DFT results

| compound | space group | theory | calculated density [g/cm³] | energy above the lowest-energy combination of other phases [meV/atom] | cohesive energy (E$_{coh}$) [eV/atom] | total density of states (TDOS) at E$_{F}$ [per eV per atom] |
|---|---|---|---|---|---|---|
| Cu$_{3}$Ti$_{2}$ | P4/nmm, #129 | r2SCAN meta-GGA | 7.02 | 2 | 4.34 | 0.31 |